{"formula": "hexagonal Pd2Ge", "sg": "P-62m, hexagonal", "case": "aluminum at the palladium position (4-fold site), 5.56% Al", "xc": "DFT (PBEsol)", "density of states within about 0.4 eV of the Fermi energy [states/eV per atom]": 0.218}
{"formula": "orthorhombic AuCu5", "sg": "Cmmm, orthorhombic", "case": "neutral vacant copper site (site 1 of 3), 36-atom cell", "xc": "r2SCAN+SOC", "density of states within about 0.4 eV of the Fermi energy [states/eV per atom]": 0.290}
{"formula": "D022 niobium trialuminide", "case": "beryllium at the aluminum position (site 1 of 2), 3.7% Be", "xc": "r2SCAN+rVV10", "density of states within about 0.4 eV of the Fermi energy [states/eV per atom]": 0.198}
{"formula": "orthorhombic TiMo3", "sg": "Cmmm, orthorhombic", "case": "neutral titanium-on-molybdenum antisite defect (next to 6 Mo and 2 Ti), 36-atom cell", "xc": "r2SCAN meta-GGA", "remark": "doubtful: the average over energy may be far from the value at the Fermi level itself, and can even change the other way", "density of states within about 0.4 eV of the Fermi energy [states/eV per atom]": 0.848}
{"formula": "tetragonal HfMoN", "sg": "P4/nmm, tetragonal", "xc": "DFT-LDA", "density of states within about 0.4 eV of the Fermi energy [states/eV per atom]": 0.426}
{"formula": "tetragonal Ca2RuIr3Si4", "sg": "P-4m2, tetragonal", "xc": "HSE06 hybrid DFT", "density of states within about 0.4 eV of the Fermi energy [states/eV per atom]": 0.343}
{"formula": "hexagonal zirconium monotelluride (ZrTe)", "sg": "P-6m2, hexagonal", "case": "calcium at the zirconium position, 5.56% Ca", "xc": "DFT-LDA", "density of states within about 0.4 eV of the Fermi energy [states/eV per atom]": 0.475}
{"formula": "monoclinic ScIn2Hf4N7", "sg": "C2/m, monoclinic", "xc": "DFT-LDA", "density of states within about 0.4 eV of the Fermi energy [states/eV per atom]": 0.171}